Simulation summary

With r²SCAN+U, we obtain for MgZnMnSiO6 [Cmce] a nearest-neighbour Si–O distance of 1.63 angstrom, a nearest-neighbour Mn–O distance of 1.74 angstrom, a nearest-neighbour Zn–O distance of 1.92 angstrom and a nearest-neighbour Mg–O distance of 2.01 angstrom.
With r²SCAN, we obtain for Nb4Zn2C [Fd-3m] a nearest-neighbour Nb–C distance of 2.24 angstrom and a nearest-neighbour Nb–Zn distance of 2.61 angstrom.
Calculations on Cs2KTiF6 [Immm] with r²SCAN+U yield a nearest-neighbour Ti–F distance of 1.97 angstrom, a nearest-neighbour K–F distance of 2.57 angstrom and a nearest-neighbour Cs–F distance of 3.20 angstrom.
Calculations on RaZnO2 [P3121] with r²SCAN yield a nearest-neighbour Zn–O distance of 1.93 angstrom and a nearest-neighbour Ra–O distance of 2.77 angstrom.
Calculations on TaNb2Fe8Al [P3m1] with r²SCAN yield a nearest-neighbour Fe–Fe distance of 2.38 angstrom, a nearest-neighbour Nb–Fe distance of 2.78 angstrom, a nearest-neighbour Fe–Al distance of 2.80 angstrom and a nearest-neighbour Ta–Fe distance of 2.80 angstrom.
Calculations on K3Y3TeS8 [R-3m] with r²SCAN+rVV10 yield a nearest-neighbour Te–S distance of 2.68 angstrom, a nearest-neighbour Y–S distance of 2.74 angstrom and a nearest-neighbour K–S distance of 3.17 angstrom.
Calculations on Rb2TeF8 [Imm2] with r²SCAN yield a nearest-neighbour Te–F distance of 1.93 angstrom and a nearest-neighbour Rb–F distance of 2.72 angstrom.
Calculations on NaP4N7 [Pmn21] with r²SCAN yield a nearest-neighbour P–N distance of 1.58 angstrom and a nearest-neighbour Na–N distance of 2.42 angstrom.
Calculations on RbAg5Cl8 [P-1] with r²SCAN+rVV10 yield a nearest-neighbour Ag–Cl distance of 2.51 angstrom and a nearest-neighbour Rb–Cl distance of 3.39 angstrom.
With r²SCAN+rVV10, we obtain for USbS4 [C2/m] a nearest-neighbour U–S distance of 2.58 angstrom and a nearest-neighbour Sb–S distance of 2.73 angstrom.
Calculations on MnCoRh2 [P4/mmm] with r²SCAN yield a nearest-neighbour Co–Rh distance of 2.60 angstrom and a nearest-neighbour Mn–Rh distance of 2.60 angstrom.
With r²SCAN+rVV10, we obtain for C24H27NO6 [P1] a nearest-neighbour H–O distance of 0.97 angstrom, a nearest-neighbour H–N distance of 1.02 angstrom, a nearest-neighbour C–H distance of 1.08 angstrom, a nearest-neighbour C–O distance of 1.21 angstrom and a nearest-neighbour C–C distance of 1.37 angstrom.
Calculations on Fr2TcBr6 [Fm-3m] with r²SCAN+rVV10 yield a nearest-neighbour Tc–Br distance of 2.53 angstrom and a nearest-neighbour Fr–Br distance of 3.81 angstrom.
Calculations on K2Fe(CO3)(PO4) [P21/m] with r²SCAN+U yield a nearest-neighbour C–O distance of 1.24 angstrom, a nearest-neighbour P–O distance of 1.54 angstrom, a nearest-neighbour Fe–O distance of 1.96 angstrom and a nearest-neighbour K–O distance of 2.52 angstrom.
With r²SCAN, we obtain for HfZrCu2Ge4 [P4mm] a nearest-neighbour Cu–Ge distance of 2.46 angstrom, a nearest-neighbour Ge–Ge distance of 2.67 angstrom, a nearest-neighbour Hf–Ge distance of 2.79 angstrom and a nearest-neighbour Zr–Ge distance of 2.80 angstrom.
With r²SCAN+rVV10, we obtain for C26H42N4 [P-1] a nearest-neighbour C–H distance of 1.08 angstrom, a nearest-neighbour C–C distance of 1.39 angstrom and a nearest-neighbour C–N distance of 1.42 angstrom.